Simulation summary

formula, space group, theory, remark, average electron effective mass [m₀]
monoclinic TiPtSn2S8, "P2/m, no. 10", rev-vdW-DF2, doubtful: the gap is so narrow that the bands may be inverted, 1.00
NaZrPO5, C2/c, DFT-PBEsol, -, 1.33